Computed values

Formula, Space group, System, Theory, Remark, Result
HfZr4C4N(1 1 0) slab, "I4/mmm, tetragonal", thickness t = 9.3 Å, hybrid DFT (HSE06), -, electron work function 3.51 eV
MoInO4, "P21/c, monoclinic", -, BLYP, -, average DOS within approximately ±0.4 eV of the Fermi level 0.390 states/eV per atom; electron spin polarization in an energy window around E_F 27.14 %; largest on-site spin moment 0.445 μB
TiTa2VSi8, "C2, monoclinic", "neutral antisite Ti on the Si sublattice (Ti_Si) (next to 2 Si, 4 Ta and 2 V), 36-atom supercell", rev-vdW-DF2, -, average DOS within approximately ±0.4 eV of the Fermi level 0.466 states/eV per atom
ordered Hf0.375Ti0.625N, "R-3m, rhombohedral", -, MS1, doubtful: it includes the strain energy of another functional's geometry, formation enthalpy -1.73 eV/atom
ordered Mg0.5Cd0.5I2, "P2/m, monoclinic", -, DFT (LDA), doubtful, hole effective mass (harmonic mean over directions) 0.785 m₀
PtGeS2Se, C2/m, "P substituting for S (2-fold site), 8.33% P", DFT (PBEsol), -, theoretical highest occupied to lowest unoccupied eigenvalue gap 0.040 eV
Sr2Rh4BiSb3, "C222, orthorhombic", -, DFT (PBEsol), -, average DOS within approximately ±0.4 eV of the Fermi level 0.669 states/eV per atom
Li2AlGaSeTe3, P1, -, AM05, -, cell volume per atom 28.3 Å^3/atom